compound; space group; theory; result
Y8ZnAl2; C2/m, #12; r2SCAN meta-GGA; "ρλ figure of merit along the worst transport axis 49.7 ×10⁻¹⁶ Ω m²; spin polarization of the current -16 %"
Ca8Rh2Au; Cm, #8; r2SCAN meta-GGA; ρλ figure of merit along the worst transport axis 40.6 ×10⁻¹⁶ Ω m²
FeNi2PdPt; P2_1/m, #11; r2SCAN meta-GGA; "ρλ figure of merit along the worst transport axis 12.5 ×10⁻¹⁶ Ω m²; spin polarization of the current 72 %"
Y3Ga2Al7; Cmmm, #65; r2SCAN meta-GGA; ρλ figure of merit along the worst transport axis 33.0 ×10⁻¹⁶ Ω m²